| crystal | space group | case | functional | remark | result |
|---|---|---|---|---|---|
| Au3Cu2Ag | C2/m | - | DFT (PBEsol) | doubtful: the cell and its end members may not have kept one structure | ΔE<sub>mix</sub> vs. P4/mmm AuCu and P4/mmm AuAg 31.34 meV atom⁻¹ |
| AlSn<sub>3</sub>Cu<sub>2</sub> | Fmm2 | -3.6% uniaxial strain along [010], other dimensions held | PBEsol+D3 | - | DOS within ~0.2 eV of E<sub>F</sub> 0.351 states/eV per atom |
| SnGe | I212121 | - | DFT (LDA) | - | mean atomic volume 27.2 Å^3/atom |
| CuPSe | Pmn2<sub>1</sub> | - | DFT (r2SCAN) | - | mean atomic volume 17.7 Å^3/atom |
| Sn5SSe3Te | R3m | -0.75% uniaxial strain along [0001] | DFT (r2SCAN) | - | elastic strain energy 6.388 meV atom⁻¹; uniaxial stress (tension positive) 1.204 GPa |
| AuAlS<sub>2</sub> | I-42d | - | N12 | doubtful | relative permittivity ε<sub>r</sub> (electronic contribution, averaged over directions) 6.878; zero-frequency electronic refractive index (directional average) 2.623 |
| Mo<sub>4</sub>Al<sub>3</sub> | P6/mmm | - | hybrid DFT (HSE06) | - | E<sub>form</sub> -0.11 eV/atom |
| ordered MgGe<sub>2</sub>S<sub>1.5</sub>Se<sub>1.5</sub> | Cm | - | hybrid DFT (HSE06) | - | calculated band gap E<sub>g</sub> 1.16 eV |
| Co2RuSn | Fm-3m | - | HSE12s | - | mean atomic volume 14.9 Å^3/atom |
| Zn<sub>3</sub>GaAlO<sub>6</sub> | R3m | - | DFT (r2SCAN) | - | E<sub>form</sub> -2.03 eV/atom |
| Cs2ThI6 | P-3m1 | - | DFT (r2SCAN) | - | E<sub>form</sub> -1.82 eV/atom |
| Te4AsP3Se2 | Cm | - | r2SCAN+D3(BJ) | - | calculated band gap E<sub>g</sub> 0.41 eV |